First-principles data

H–Si(100)(2×1) with one Si–H bond per dimer atom, band of the wag of H bonded to Ru and Si (one mode per cell) at the reacting site after the step Si-H* + Ru(EtCp)(dmpd) → Si-Ru(EtCp)* + Hdmpd (dmpd = 2,4-dimethylpentadienyl), simulation cell of 1.2 nm² | r2SCAN+rVV10 (remark: the product may have lower forms) | harmonic wavenumber: 547 cm-1 | harmonic wavenumber with D in place of H: 434 cm-1
bare α-quartz SiO2(0001), closed by siloxane bridges, band of the Si-O stretch of O bonded to Hf and Si (one mode per cell) at the reacting site after the step HfCl4 → HfCl3* + Cl*, simulation cell of 1.4 nm² | rev-vdW-DF2 (remark: such values missed their lab check in r2SCAN+rVV10; the product may have lower forms) | harmonic wavenumber: 983 cm-1
InGaZnO4 (amorphous, surface OH: 6.9 nm⁻²), band of the bend of OH bonded to Ga and In (the higher in wavenumber of 2 such; one mode per cell) at the reacting site before the step O-H* + O-MoO2Cl* → (O)2MoO2* + HCl (earlier: MoO2Cl2 binds at O-H and loses Cl as HCl), simulation cell of 1.2 nm² | PBEsol (remark: such values missed their lab check in r2SCAN+rVV10; one small patch, and a learned potential made the glass) | harmonic wavenumber: 1123 cm-1
alpha-GaN, boron substitutional on gallium complexed with an aluminum substitutional on gallium (BGa–AlGa), charge +1, Cs symmetry, local vibrational mode: the 3rd highest of 10 found about its light atoms, mostly of atoms other than the defect's B and Al | r2SCAN (remark: further local modes may be missing) | harmonic wavenumber: 803 cm-1
pristine Mo(110) slab, band of the bend of OH bonded to three Mo (the higher in wavenumber of 2 such; one mode per cell) at the reacting site after the step H2O → OH* + H* (H2O dissociates at a bond to H), simulation cell of 1.1 nm² | r2SCAN+rVV10 (remark: such values missed their lab check in r2SCAN+rVV10; the product may have lower forms) | harmonic wavenumber: 601 cm-1 | harmonic wavenumber with D in place of H: 459 cm-1
hydroxylated monoclinic HfO2(-111) slab carrying 2.3 bridging and 2.3 terminal OH groups per square nanometer, gain peak (mostly the scissor of CH2 bonded to C and Ga) in the infrared difference spectrum (after less before, reacting groups only, field normal to the surface, 20 cm-1 line width) of the step O-H* + GaEt3 → O-GaEt2* + C2H6, simulation cell of 1.3 nm² | r2SCAN+rVV10 (remark: such values missed their lab check in r2SCAN+rVV10; the product may have lower forms) | harmonic wavenumber: 1441 cm-1
zinc-blende AsGa in F-43m, hydrogen in an interstitial position complexed with a boron substitutional on gallium (H_i–B_Ga), charge +1, Cs symmetry, local vibrational mode: the 2nd highest of 6, shared by the defect's B and H | r2SCAN (remark: the structure may be metastable in r2SCAN) | harmonic wavenumber: 617 cm-1 | harmonic wavenumber (64-site cell, one k-point): 614 cm-1 | harmonic wavenumber (¹⁰B in place of ¹¹B at the defect's B): 627 cm-1
bare Co(0001), band of the antisymmetric Mo-Cl stretch of Cl bonded to Co and Mo (one mode per cell) at the reacting site after the step MoCl5 → MoCl4* + Cl*, 0.8 nm² cell | PBEsol (remark: such values missed their lab check in r2SCAN+rVV10; the product may have lower forms) | harmonic wavenumber: 318 cm-1